{"compound": "WTiP2", "space_group": "No. 164", "system": "neutral interstitial Ti, 36-atom cell", "method": "PBEsol", "density of states within about 0.4 eV of the Fermi energy [states/eV per atom]": 0.456}
{"compound": "Co12MoNb2Ta", "space_group": "No. 107", "system": "neutral Mo antisite on the Nb site (site 1 of 2), 32-atom cell", "method": "LDA", "density of states within about 0.4 eV of the Fermi energy [states/eV per atom]": 1.018}
{"compound": "FeNbScSiGe", "space_group": "No. 8", "method": "v2-sregTM", "density of states within about 0.4 eV of the Fermi energy [states/eV per atom]": 0.734}
{"compound": "Sc8GeAs5", "space_group": "No. 82", "method": "PBEsol", "density of states within about 0.4 eV of the Fermi energy [states/eV per atom]": 0.844}